Calculated properties

compound & symmetry & theory & D(E$_F$) [per eV per atom] \\
\hline
MnCoP$_2$ & Pmn2$_1$, no. 31 & r2SCAN meta-GGA & 0.62 \\
HfTi$_4$Ru & C2/m, no. 12 & r2SCAN meta-GGA & 0.80 \\